First-principles data

r2SCAN gives an O atom (bonded to 2 In, 1 Ga and 1 Zn; 3.87 Å from the defect) at an O vacancy holding one H (charge +1; as H on metal; the missing O was bonded to 1 In, 1 Ga and 1 Zn; nearest metals Ga at 1.8 Å, Zn at 2.1 Å, In at 2.4 Å, Zn at 3.0 Å and Ga at 3.5 Å) in amorphous InGaZnO4 (a-InGaZnO4) (remark: not checked against measurements; a learned potential made the glass; includes a lasting rearrangement of the glass; without the cell's charged background, about 0.2 eV higher per unit of positive charge; with the core hole its sign may differ) an initial-state ΔBE(O 1s) vs. the O mean in the defect-free film of 0.74 eV and a ΔE_B(O 1s, initial state) with respect to the same site in the defect-free cell of -0.07 eV.